First-principles data

- amorphous InGaZnO4 of low density (4.75 g/cm³), O atom (bonded to 2 Ga and 1 Zn; 3.90 Å from the defect) at interstitial H (charge -1; as H on metal; nearest metals Zn at 1.6 Å, In at 2.1 Å, Zn at 2.1 Å, Ga at 3.0 Å and In at 3.2 Å): LAK on r2SCAN geometries (remark: such values missed their lab check; a learned potential made the glass; usually not the lowest form at this charge) C_Q(¹⁷O) 4.53 MHz